tetragonal Bi2DyO4Br (P4/mmm), at 600 K | DFT (r2SCAN) | median group velocity of heat-carrying phonons along the direction of highest thermal conductivity: 2.0 km s⁻¹ | median relaxation time τ of the heat carriers in the direction of maximum thermal conductivity: 6.8 ps
AgInSeS (Cc), at 300 K | r²SCAN+rVV10 | median mean free path of heat carriers: 3.0 nm | median group velocity of heat-carrying phonons: 1.2 km s⁻¹ | median phonon scattering time for heat-carrying modes: 3.0 ps
palladseite (Pd17Se15), at 600 K | DFT (r2SCAN) (remark: metallic, and in good metals electrons carry most of the heat; the lattice part leaves out scattering by electrons, so may be too high) | lattice thermal conductivity: 0.86 W/m-K | lattice thermal conductivity κ_pure of isotopically pure material: 0.87 W/m-K | κ_L at 100 nm grain size: 0.74 W/m-K | lattice thermal diffusivity α_L: 0.40 mm²/s | C_V per unit volume: 2.14 MJ/(m³ K) | heat-capacity-weighted phonon–phonon linewidth in per cent of frequency: 5.1
tetragonal SrBa2BN3 (P4/mmm) | r²SCAN with spin–orbit coupling (remark: The undoped crystal's own electrons and holes change the coefficient by 10 μV/K or more up to 10¹⁸ per cm³ at 900 K, and the second set's often at heavier doping and lower temperature too. Those values hang on the gap, and on giving electrons and holes the same relaxation time. r2SCAN usually makes a gap too narrow. HSE06 gives these bands a gap of 1.80 eV) | thermopower of the undoped material at 600 K assuming DOS-proportional scattering: -890 μV/K | thermopower of the undoped material at 900 K assuming DOS-proportional scattering: -614 μV/K
orthorhombic CdDyCsSe3 (Cmcm) | r²SCAN and r²SCAN+rVV10 | highest polar longitudinal optical phonon frequency: 222 cm⁻¹
SrMnPtO6 (P312), at 300 K | DFT (r2SCAN) | lattice thermal conductivity: 6.1 W/m-K | lattice thermal conductivity κ_pure of isotopically pure material: 6.2 W/m-K | κ_L at 100 nm grain size: 4.5 W/m-K | lattice thermal diffusivity α_L: 2.6 mm²/s | C_V per unit volume: 2.36 MJ/(m³ K) | heat-capacity-weighted phonon–phonon linewidth in per cent of frequency: 1.4
cubic IrPTe (P2_13) | r²SCAN with spin–orbit coupling (remark: The undoped crystal's own electrons and holes change the coefficient by 10 μV/K or more up to 10¹⁸ per cm³ at 900 K, and the second set's often at heavier doping and lower temperature too. Those values hang on the gap, and on giving electrons and holes the same relaxation time. r2SCAN usually makes a gap too narrow. HSE06 gives these bands a gap of 1.45 eV) | thermopower of the undoped material at 600 K assuming DOS-proportional scattering: -246 μV/K | thermopower of the undoped material at 900 K assuming DOS-proportional scattering: -235 μV/K
rhombohedral Sn7Te10 (R-3m) | r²SCAN+rVV10 | average phonon frequency of the Sn atoms: 93 cm⁻¹ | average phonon frequency of the Te atoms: 90 cm⁻¹
klockmannite CuSe (P63/mmc) | DFT (r2SCAN) | Cu–Se nearest-neighbor distance: 2.30 Å
ZnPtF6 (P-31c), at 600 K | DFT (r2SCAN) | a-axis κ_ph within one 100 nm crystallite: 2.0 W/m-K | κ_L ∥ b (within one 100 nm grain): 2.0 W/m-K | lattice thermal conductivity κ_L of an individual 100 nm crystallite along the c axis: 3.0 W/m-K
rhombohedral TaCu3TeSe3 (R3m) | DFT (r2SCAN) | optical dielectric constant: 7.04 | lattice contribution to the permittivity ε_latt: 0.27 | index of refraction (n): 2.65 | optical anisotropy Δn: 0.035 | reflectance R (hν < E_g): 0.205 | electronic polarizability α_e: 30.2 Å³ per formula unit
rhombohedral Sr6CdSnB6O18 (R-3), at 600 K | DFT (r2SCAN) | lattice thermal conductivity: 1.2 W/m-K | lattice thermal conductivity κ_pure of isotopically pure material: 1.2 W/m-K | κ_L at 100 nm grain size: 1.1 W/m-K | lattice thermal diffusivity α_L: 0.41 mm²/s | C_V per unit volume: 2.88 MJ/(m³ K) | heat-capacity-weighted phonon–phonon linewidth in per cent of frequency: 6.8
monoclinic PtMnSbO6 (C2/c) | r²SCAN+U (remark: without LO-TO splitting) | ω_max(Γ): 658 cm⁻¹
cubic NiSi64 (P-43m), n-type carriers | HSE06 with spin–orbit coupling | (S²σ/τ)_max at room temperature: 9.9 ×10¹⁰ W/(m K² s) | (S²σ/τ)_max at T = 600 K: 27 ×10¹⁰ W/(m K² s) | (S²σ/τ)_max at T = 900 K: 51 ×10¹⁰ W/(m K² s)
Ag2ZnIn2S5 (Cm), electrons | r²SCAN with spin–orbit coupling (remark: The undoped crystal's own electrons and holes change the coefficient by 10 μV/K or more up to 10¹⁸ per cm³ at 900 K, and the second set's often at heavier doping and lower temperature too. Those values hang on the gap, and on giving electrons and holes the same relaxation time. r2SCAN usually makes a gap too narrow. HSE06 gives these bands a gap of 1.25 eV) | thermoelectric power at 900 K and a carrier density of 1e+18 cm⁻³: -296 μV/K | thermoelectric power at 900 K and a carrier density of 1e+19 cm⁻³: -215 μV/K | thermoelectric power at 900 K and a carrier density of 1e+20 cm⁻³: -81 μV/K
hexagonal IrAuS2 (P6_3/mmc), at 300 K | DFT (r2SCAN) | frequency at 50% cumulative lattice thermal conductivity for 100 nm grains: 89 cm⁻¹ | frequency at 90% cumulative lattice thermal conductivity for 100 nm grains: 158 cm⁻¹